{"formula": "reaction Mo(C6H6)* → Mo(cyclo[CCHCHCHCHCH])* + H* on Si-terminated tetragonal MoSi2(112) precovered with 9.7 Si per nm²", "case": "1.24 nm² cell", "xc": "r2SCAN+rVV10//rev-vdW-DF2", "remark": "this method puts whole depositions too far uphill; the surface itself rearranges; the layer rearranges into a lower form than its reference; the layer has a lower arrangement that the search missed", "ΔE_rxn (species adsorbed separately) [eV]": 0.59}
{"formula": "Ru(0001) (clean surface)", "case": "reaction [C5H14NSi]* + AlCl3 → Cl* + [C5H14NSi]AlCl2* at a full inhibitor layer of (dimethylamino)trimethylsilane (bound by SiMe3(NMe2) → SiC5H14N* + ½ H2; 1.9 per nm²), 1.57 nm² cell", "xc": "rev-vdW-DF2//r2SCAN+rVV10", "remark": "not checked against measurements; other bonds change too", "ΔE_rxn (separated reactants → adsorbed products) [eV]": -1.54}
{"formula": "reaction Mo(N(CH3)2)2* + H* → Mo(N(CH3)2)* + HN(CH3)2* on Mo/N-terminated β-Mo2N(001)", "xc": "r2SCAN+rVV10//rev-vdW-DF2", "remark": "this method puts whole depositions too far uphill", "ΔE_rxn (species adsorbed separately) [eV]": 1.07}
{"formula": "amorphous MoO3, OH coverage 4.1 nm⁻² (native MoOx model)", "case": "reaction OH* + H2 → H* + H2O, 1.46 nm² cell", "xc": "rev-vdW-DF2//r2SCAN+rVV10", "remark": "not checked against measurements; one patch of a glass that a learned potential made", "ΔE_rxn (separated reactants → adsorbed products) [eV]": 1.07}
{"formula": "organosilicate glass (SiCOH) with two methyl groups to three Si (modelled as Si27C18O45H54)", "case": "reaction Si-O + H2S → Si-SH + H-O of one molecule with one Si-O bond, at one 1.63 Å bond picked for a low transition state, with the attacked Si bonded to 3 O and 1 C, and the leaving O to 2 Si at an angle of 140° to the bond", "xc": "PBE0-D3(BJ) on r2SCAN+rVV10 geometries", "remark": "the same calculation in r2SCAN+rVV10 missed its lab check on reaction energies; the glass is a bond-switching model", "reaction energy relative to the gas-phase molecule and the pristine glass (negative = exothermic) [eV]": 0.12}
{"formula": "hydrogenated silicon nitride glass (SiN:H, H atomic fraction 20%) represented by Si44N62H26", "case": "reaction Si-N + HBr → Si-Br + H-N of one molecule with one Si-N bond, lowest found in a search over such bonds", "xc": "r2SCAN on r2SCAN+rVV10 geometries", "remark": "the same calculation in r2SCAN+rVV10 missed its lab check on reaction energies; the glass is a bond-switching model; includes a lasting rearrangement of the glass", "reaction energy relative to the gas-phase molecule and the pristine glass (negative = exothermic) [eV]": -0.90}
{"formula": "clean Si(001)-(2×1) apart from the reaction site", "case": "reaction GeH2C4H9* → GeH2* + H* + CH2C(CH3)2(g) (β-hydride elimination; the group's β H atom goes to a surface Si atom that is three or more bonds from its site) at the two atoms of one dimer (Si-GeH2C4H9 and Si-H), 2.36 nm² cell", "xc": "RPBE//r2SCAN+rVV10", "remark": "not checked against measurements", "reaction energy ΔE_r to the isolated products [eV]": 1.35}
{"formula": "SiI3(a) → SiI2(a) + I(a) on the Si-terminated (111) face of CoSi2", "xc": "r2SCAN+rVV10//rev-vdW-DF2", "remark": "not checked against measurements", "ΔE_rxn (species adsorbed separately) [eV]": -0.58}
{"formula": "amorphous Al2O3 surface with an OH density of 7.2 nm⁻²", "case": "reaction imidazole → N2C3H3* + H* (by N-H scission), 1.11 nm² cell", "xc": "HSE06-D3(BJ)//r2SCAN+rVV10", "remark": "not checked against measurements; one patch of a glass that a learned potential made; the product is barely a minimum; the slab has a lower form", "ΔE_rxn (separated reactants → adsorbed products) [eV]": 0.15}
{"formula": "amorphous Ta2O5 surface with an OH density of 4.7 nm⁻²", "case": "reaction O-H* + HfCl4 → O-HfCl3* + HCl at a full inhibitor layer of butanethiol (bound by BuSH + OH* → C4H9S* + H2O; 3.1 per nm²), 1.27 nm² cell", "xc": "rev-vdW-DF2//r2SCAN+rVV10", "remark": "not checked against measurements; one patch of a glass that a learned potential made; the slab has a lower form", "overall reaction energy, separated reactants to separated products [eV]": -0.52}
{"formula": "the reaction CH3CO* → CH3C* + O* on W(110)", "xc": "RPBE//rev-vdW-DF2", "remark": "not checked against measurements", "ΔE_rxn (species adsorbed separately) [eV]": -1.84}
{"formula": "the reaction Ru(acac)2(CO)* → Ru(acac)(CO)* + acac* on Ru/Si-terminated CsCl-type RuSi(110)", "case": "acac: acetylacetonate", "xc": "r2SCAN+rVV10//rev-vdW-DF2", "remark": "this method puts whole depositions too far uphill", "ΔE_rxn (species adsorbed separately) [eV]": -0.29}
{"formula": "CH3NHC(a) → CH2NHC(a) + H(a) on the Ir(111) facet", "xc": "optB88-vdW//rev-vdW-DF2", "remark": "not checked against measurements", "ΔE_rxn (species adsorbed separately) [eV]": 0.46}
{"formula": "elementary step cyclo[CH2CH2CHCHCH]* → c-C5H6* + H* on the silicon-terminated Mo3Si(110) surface", "xc": "RPBE//rev-vdW-DF2", "remark": "not checked against measurements", "ΔE_rxn (species adsorbed separately) [eV]": 0.61}
{"formula": "amorphous InGaZnO4 with 6.9 OH per nm²", "case": "reaction Ru(tmm)(CO)3 → Ru(tmm)(CO)2* + CO (Ru(tmm)(CO)3 = tricarbonyl(trimethylenemethane)ruthenium) at a full inhibitor layer of (dimethylamino)trimethylsilane (bound by SiMe3(NMe2) + H* → SiC3H9* + C2H7N; 3.4 per nm²), less one molecule per cell,, 1.16 nm² cell", "xc": "r2SCAN+rVV10", "remark": "not checked against measurements; one patch of a glass that a learned potential made; the slab has a lower form", "ΔE_rxn (separated reactants → adsorbed products) [eV]": 1.58, "overall reaction energy, separated reactants to separated products [eV]": 1.57}
{"formula": "bond-breaking step that turns adsorbed CH2OH into adsorbed HCHO plus hydrogen adatom on Al/Sc-terminated Al3Sc(111)", "xc": "rev-vdW-DF2", "remark": "not checked against measurements", "ΔE_rxn (species adsorbed separately) [eV]": -1.14}
{"formula": "decomposition of adsorbed CH3CH2CH to adsorbed CH3CH2C and adsorbed H on the nitrogen-terminated (10-11) face of ε-TaN", "xc": "optB88-vdW//rev-vdW-DF2", "remark": "not checked against measurements", "ΔE_rxn (species adsorbed separately) [eV]": -0.75}
{"formula": "reaction RhI3(a) → RhI2(a) + I(a) on RhSi(011) in the MnP structure with Si termination (axes b < a < c)", "xc": "RPBE//rev-vdW-DF2", "remark": "this method puts whole depositions too far uphill", "ΔE_rxn (species adsorbed separately) [eV]": -0.19}
{"formula": "cyclo[CH(SiCl3)CHCHCHCH](a) → cyclo[CH(SiCl2)CHCHCHCH](a) + Cl(a) step on a TaSi2(10-12) slab with Si termination", "xc": "optB88-vdW//rev-vdW-DF2", "remark": "not checked against measurements", "ΔE_rxn (species adsorbed separately) [eV]": -0.89}
{"formula": "MgAl2O4 (amorphous)", "case": "reaction Al-O + H2O → Al-OH + H-O of one molecule with one Al-O bond, lowest found in a search over such bonds", "xc": "r2SCAN on r2SCAN+rVV10 geometries", "remark": "the same calculation in r2SCAN+rVV10 missed its lab check on reaction energies; a learned potential made the glass; the search is unsure in glasses with a metal; the attacked bond doesn't fully break; includes a lasting rearrangement of the glass", "reaction energy relative to the gas-phase molecule and the pristine glass (negative = exothermic) [eV]": -1.02}
{"formula": "the reaction C2H5* → CH3CH* + H* on Si/Ti-terminated Ti5Si3(0001)", "xc": "optB88-vdW//rev-vdW-DF2", "remark": "not checked against measurements; the program warned about an electronic state", "ΔE_rxn (species adsorbed separately) [eV]": -0.70}
{"formula": "reaction Rh(CH3CH(CH2)CH3)F3* → Rh(CH3CH(CH2)CH3)F2* + F* on Al/Rh-terminated RhAl(110)", "xc": "rev-vdW-DF2", "remark": "this method puts whole depositions too far uphill", "ΔE_rxn (species adsorbed separately) [eV]": -0.07}
{"formula": "amorphous HfO2 surface with an OH density of 6.7 nm⁻²", "case": "reaction Hf(NMe2)4 → HfC8H24N4(H)* (in which the surface's O-H bond parts, with what it took from the surface in brackets; Hf(NMe2)4 = tetrakis(dimethylamido)hafnium) at a full inhibitor layer of methanesulfonic acid (bound by MeSO3H + OH* → CH3SO3* + H2O; 4.2 per nm²), less one molecule per cell,, 1.19 nm² cell", "xc": "optB88-vdW//r2SCAN+rVV10", "remark": "not checked against measurements; one patch of a glass that a learned potential made; the reference layer relaxed to a lower form", "ΔE_rxn (separated reactants → adsorbed products) [eV]": -1.29}
{"formula": "bond-breaking step that turns adsorbed CH2OH into adsorbed CHOH plus hydrogen adatom on Ni/Si-terminated NiSi(111)", "xc": "optB88-vdW//rev-vdW-DF2", "remark": "not checked against measurements", "ΔE_rxn (species adsorbed separately) [eV]": 0.09}
{"formula": "splitting of Mo(PF2)(PF3)2* into co-products Mo(PF2)(PF3)* and PF3* on the (110) face of molybdenum", "xc": "RPBE//rev-vdW-DF2", "remark": "this method puts whole depositions too far uphill", "ΔE_rxn (species adsorbed separately) [eV]": -0.68}
{"formula": "Cu(111) (clean surface)", "case": "reaction [C2H3O2]* + Ru(dmbd)(CO)3 → [C2H3O2]Ru(dmbd)(CO)2* + CO (Ru(dmbd)(CO)3 = tricarbonyl(2,3-dimethylbutadiene)ruthenium) at a full inhibitor layer of acetic acid (bound by AcOH → C2H3O2* + ½ H2; 6.7 per nm²), less one molecule per cell,, 1.48 nm² cell", "xc": "optB88-vdW//r2SCAN+rVV10", "remark": "not checked against measurements", "ΔE_rxn (separated reactants → adsorbed products) [eV]": 0.63, "overall reaction energy, separated reactants to separated products [eV]": 0.80}
{"formula": "Ge(110)-Cl surface", "case": "reaction GeH4(g) + Cl* → GeH3* + HCl(g) (exchange with a surface group; the two bonds swap partners) at a surface Ge atom, 1.36 nm² cell", "xc": "HSE06-D3(BJ)//r2SCAN+rVV10", "remark": "not checked against measurements; a state may be no true minimum; includes the strain of a crowded layer", "energy change from separated reactants to products still adsorbed on the surface [eV]": 1.99}
{"formula": "the reaction NiI* → Ni* + I* on Ni-terminated δ-Ni2Si(100) (axes b < a < c)", "xc": "RPBE//rev-vdW-DF2", "remark": "this method puts whole depositions too far uphill", "ΔE_rxn (species adsorbed separately) [eV]": 0.17}
{"formula": "CH3CHCH2(a) → CH3CHCH(a) + H(a) on the Rh(111) facet", "xc": "optB88-vdW//rev-vdW-DF2", "remark": "not checked against measurements", "ΔE_rxn (species adsorbed separately) [eV]": 0.01}
{"formula": "CCN* ⟶ C2* + N* at the Al-terminated (110) facet of γ-phase TiAl", "xc": "rev-vdW-DF2", "remark": "not checked against measurements", "ΔE_rxn (species adsorbed separately) [eV]": -0.80}
{"formula": "the reaction Ti(N(CH3)2)2Cl* + AlH3Cl* → TiH(N(CH3)2)2Cl* + AlH2Cl* on Al-terminated Al3Ti(110)", "xc": "RPBE//rev-vdW-DF2", "remark": "this method puts whole depositions too far uphill", "ΔE_rxn (species adsorbed separately) [eV]": -0.33}
{"formula": "bond-breaking step that turns adsorbed C2H6 into adsorbed C2H5 plus hydrogen adatom on Co/Si-terminated CoSi(100)", "xc": "rev-vdW-DF2", "remark": "not checked against measurements", "ΔE_rxn (species adsorbed separately) [eV]": 0.18}